First-principles data

Q: What does r2SCAN+SOC give for a titanium atom occupying a hafnium lattice site (site 1 of 2) in hexagonal AsC₂Hf₄Te in P6̄m2 (sublattice concentration 1/16)?
A: The N(E) within ~0.4 eV of E_F is 0.309 states/eV per atom.

Task: estimate the HSE06 hybrid DFT result for a neutral germanium-on-zinc antisite defect (5-fold site) in tetragonal Ge₄PtSr₂Zn₃ in P4̄m2 (cell size N_atoms = 30).
Answer: N(E) within ~0.4 eV of E_F 0.254 states/eV per atom

Task: estimate the AM05 result for an iron atom occupying a ruthenium lattice site in hexagonal Co₃MoRu₃W in P6̄m2 (sublattice concentration 1/9).
Answer: N(E) within ~0.4 eV of E_F 1.000 states/eV per atom

Task: estimate the vdW-DF-cx result for a lithium atom occupying a gold lattice site in tetragonal AuPt₃Si₄Sr₂ in P4̄m2 (sublattice concentration 1/4).
Answer: N(E) within ~0.4 eV of E_F 0.428 states/eV per atom